crystal, symmetry, theory, m_spin(Mn) [μB], expt.
L12 IrMn3, -, rVV10, 2.50, "ordered moment 2.6 μB (L12 (AuCu3 type), for Mn)"
MnCu6La4S10, P-1, PBE+U, 4.44, -